hexagonal La2PdAgGe2 (P-6m2, no. 187)
functional: r2SCAN meta-GGA
ρλ along the c-axis: 236.3 10⁻¹⁶ Ω m²

tetragonal Sr5Mg (P4/mmm, no. 123), at the lattice parameters of Ca5Mg
functional: DFT (PBEsol)
ρλ along the c-axis: 56.20 10⁻¹⁶ Ω m²

tetragonal CaZn2GeSi (I-4m2, no. 119)
functional: DFT (PBEsol)
ρλ along the c-axis: 117.1 10⁻¹⁶ Ω m²

tetragonal SrAu2MgSn (I-4m2, no. 119), at the lattice parameters of SrAu2ZnSn
functional: DFT (PBEsol)
ρλ along the c-axis: 14.81 10⁻¹⁶ Ω m²

rhombohedral Sr2RhGa (R3m, no. 160)
functional: r2SCAN meta-GGA
ρλ along the c-axis: 26.43 10⁻¹⁶ Ω m²

tetragonal SrAg2Au2 (I4/mmm, no. 139)
functional: DFT (PBEsol)
ρλ along the c-axis: 9.805 10⁻¹⁶ Ω m²

tetragonal TiAg5 (P4/mmm, no. 123)
functional: r2SCAN meta-GGA
remark: doubtful: a missing or small moment may come from starting with too little spin, or none
ρλ along the c-axis: 14.57 10⁻¹⁶ Ω m²

MgAg5 (P-62m)
functional: r2SCAN meta-GGA
ρλ along the c-axis: 9.658 10⁻¹⁶ Ω m²

trigonal Y3PdAg2 (P-3m1, no. 164)
functional: DFT (PBEsol)
ρλ along the c-axis: 13.71 10⁻¹⁶ Ω m²
ν_H: 0.338
speed of sound (longitudinal, polycrystalline): 4.108 km s⁻¹
polycrystalline shear wave velocity: 2.033 km s⁻¹
elastic Debye temperature θ_D: 241.7 K

tetragonal Sr2Ag (I4/mmm, no. 139), at the lattice parameters of Ba2Ag
functional: DFT (PBEsol)
ρλ along the c-axis: 16.07 10⁻¹⁶ Ω m²

BaMgAl3 (I-4m2), on the lattice of BaMgGa3
functional: r2SCAN meta-GGA
ρλ along the c-axis: 28.55 10⁻¹⁶ Ω m²

tetragonal SrAuZn2Ge (I4mm, no. 107)
functional: r2SCAN meta-GGA
ρλ along the c-axis: 13.00 10⁻¹⁶ Ω m²

Cu2Ga2Al (P-3m1)
functional: DFT (PBEsol)
ρλ along the c-axis: 8.153 10⁻¹⁶ Ω m²

tetragonal Rh5Pd (P4/mmm, no. 123)
functional: r2SCAN meta-GGA
ρλ along the c-axis: 5.022 10⁻¹⁶ Ω m²

MgCu2ZnGa2 (P-3m1)
functional: DFT (PBEsol)
ρλ along the c-axis: 8.644 10⁻¹⁶ Ω m²

tetragonal AuInSn (P42/mmc, no. 131)
functional: DFT (PBEsol)
ρλ along the c-axis: 13.77 10⁻¹⁶ Ω m²
energy relative to the F-43m phase: -0.85 meV per atom

WN (Pm-3m), +1% biaxial strain in the (001) plane
functional: DFT (PBEsol)
ρλ along the c-axis: 11.19 10⁻¹⁶ Ω m²
strain-induced change in total energy: 6.524 meV per atom
average in-plane stress (tensile positive): 8.928 GPa

ZrRuCoSi2 (I-4m2)
functional: r2SCAN meta-GGA
ρλ along the c-axis: 10.21 10⁻¹⁶ Ω m²

tetragonal LaIr2Zn2 (I4/mmm, no. 139)
functional: r2SCAN meta-GGA
ρλ along the c-axis: 14.91 10⁻¹⁶ Ω m²

tetragonal CaRu2As2 (I4/mmm, no. 139)
functional: r2SCAN meta-GGA
ρλ along the c-axis: 15.28 10⁻¹⁶ Ω m²

tetragonal TiAgCu2 (I4/mmm, no. 139), at the lattice parameters of TiRhCu2
functional: DFT (PBEsol)
ρλ along the c-axis: 31.07 10⁻¹⁶ Ω m²

tetragonal Ru3NiSi2 (P-4m2, no. 115)
functional: r2SCAN meta-GGA
ρλ along the c-axis: 7.063 10⁻¹⁶ Ω m²

hexagonal dihafnium sulfide (P63/mmc, no. 194)
functional: r2SCAN meta-GGA
ρλ along the c-axis: 26.63 10⁻¹⁶ Ω m²

tetragonal BaScSi (P4/nmm, no. 129)
functional: DFT (PBEsol)
ρλ along the c-axis: 19.75 10⁻¹⁶ Ω m²